First-principles data

## Y2RuB6 (yttrium ruthenium boride) (space group Pbam)
r2SCAN results
states at the Fermi level: 0.085 per eV per atom

## MgGaSn2 (space group P4/mmm)
r2SCAN results
states at the Fermi level: 0.44 per eV per atom

## FeNbSe2 (iron niobium selenide) (space group P2_1/c)
r2SCAN+rVV10 results
states at the Fermi level: 0.19 per eV per atom

## Pd-Cu-Al compound Pd2CuAl (space group P4/mmm)
r2SCAN results
states at the Fermi level: 0.29 per eV per atom

## Ca2NiRh4Sb3 (calcium nickel rhodium antimonide) (space group P-4m2)
r2SCAN results
states at the Fermi level: 0.60 per eV per atom

## YAlB4 (space group Cmmm)
r2SCAN results
states at the Fermi level: 0.12 per eV per atom

## Ba2BiSnTe5 (barium bismuth tin telluride) (space group Cmc2_1)
r2SCAN+rVV10 results
states at the Fermi level: 0.20 per eV per atom

## Cr5B2P (space group I4/mcm)
r2SCAN results
states at the Fermi level: 0.65 per eV per atom

## Ta-Fe compound TaFe3 (space group Fm-3m)
r2SCAN results
states at the Fermi level: 0.58 per eV per atom

## Zr-Rh-Cd compound Zr2Rh3Cd (space group P-3m1)
r2SCAN results
states at the Fermi level: 0.76 per eV per atom

## Y6InSe3S2 (space group C2/m)
r2SCAN results
states at the Fermi level: 0.44 per eV per atom

## MnPt2Ga2 (space group Pmmn)
r2SCAN results
states at the Fermi level: 0.34 per eV per atom

## Hf2Ni6Ga (space group P-3m1)
r2SCAN results
states at the Fermi level: 0.47 per eV per atom

## SrAl2H2 (strontium aluminum hydride) (space group P-3m1)
r2SCAN results
states at the Fermi level: 0.047 per eV per atom

## Zr-Cr-Al compound ZrCrAl5 (space group P4/mmm)
r2SCAN results
states at the Fermi level: 0.36 per eV per atom

## Zr-Zn-In compound Zr4Zn2In5 (space group P2/m)
r2SCAN results
states at the Fermi level: 0.28 per eV per atom

## Hf-Ni-Cu compound Hf2Ni2Cu3 (space group C2/m)
r2SCAN results
states at the Fermi level: 0.60 per eV per atom

## La-Ni-Sn compound LaNi6Sn6 (space group Immm)
r2SCAN results
states at the Fermi level: 0.47 per eV per atom

## BaRhO2 (barium rhodium oxide) (space group Cmcm)
r2SCAN results
states at the Fermi level: 0.22 per eV per atom

## ZrNbAu2Ge4 (zirconium niobium gold germanide) (space group P4mm)
r2SCAN results
states at the Fermi level: 0.25 per eV per atom

## CaLaN (calcium lanthanum nitride) (space group P4/nmm)
r2SCAN+rVV10 results
states at the Fermi level: 0.44 per eV per atom

## Rh2IrS6 (rhodium iridium sulfide) (space group C2/m)
r2SCAN results
states at the Fermi level: 0.25 per eV per atom

## Ta-V-Ru compound Ta3VRu2 (space group P4/mmm)
r2SCAN results
states at the Fermi level: 0.46 per eV per atom

## MoPd2Zn (space group P4/mmm)
r2SCAN results
states at the Fermi level: 0.38 per eV per atom

## La3RhPdPtSn3 (space group P-6)
r2SCAN results
states at the Fermi level: 0.31 per eV per atom

## FeNi4Rh (space group P6/mmm)
r2SCAN results
states at the Fermi level: 0.64 per eV per atom

## Y-Cu-Ag compound Y5Cu4Ag (space group P4/mmm)
r2SCAN results
states at the Fermi level: 0.54 per eV per atom

## Ca2As (calcium arsenide) (space group Fm-3m)
r2SCAN+rVV10 results
states at the Fermi level: 0.39 per eV per atom

## CoIr8 (space group I4/mmm)
r2SCAN results
states at the Fermi level: 0.93 per eV per atom

## Ti2Ta2NbB6 (titanium tantalum niobium boride) (space group Cmmm)
r2SCAN results
states at the Fermi level: 0.18 per eV per atom

## ScCoPtAl (space group F-43m)
r2SCAN results
states at the Fermi level: 0.28 per eV per atom

## Sc-Ti-Co-Al compound ScTiCo4Al2 (space group P4/mmm)
r2SCAN results
states at the Fermi level: 0.24 per eV per atom